* HoMnSi (Pnma): PBE formation energy -0.54 eV atom⁻¹